{"compound": "zirconium(IV) oxide (ZrO₂)", "space_group": "No. 139", "method": "r2SCAN meta-GGA", "density [g/cm³]": 4.60, "energy above the convex hull of competing phases [meV atom⁻¹]": 162, "cohesive energy Ec [eV per atom]": 7.37, "expt.": "ZrO2 (baddeleyite, P21/c): density 5.89 g/cm³; ZrO2 (phase not stated): cohesive energy 7.7 eV per atom (heat of atomization, solid oxide)"}
{"compound": "CaZn2CoTe4", "space_group": "Pnma", "method": "r2SCAN meta-GGA", "density [g/cm³]": 5.12, "energy above the convex hull of competing phases [meV atom⁻¹]": 161, "cohesive energy Ec [eV per atom]": 2.99}
{"compound": "AgSbTe₃", "space_group": "No. 12", "method": "r2SCAN+rVV10", "density [g/cm³]": 7.07, "energy above the convex hull of competing phases [meV atom⁻¹]": 41, "cohesive energy Ec [eV per atom]": 2.74, "D(EF) [per eV per atom]": 0.06}
{"compound": "Ca₂Fe₃IrGe₄", "space_group": "No. 1", "method": "r2SCAN meta-GGA", "density [g/cm³]": 7.00, "energy above the convex hull of competing phases [meV atom⁻¹]": 43, "cohesive energy Ec [eV per atom]": 4.49, "D(EF) [per eV per atom]": 0.45}